First-principles data

Task: estimate the PBEsol result for GePtO4 (P2/m).
Answer: mean distance from the Ge site to its 6 nearest neighbours 1.914 Å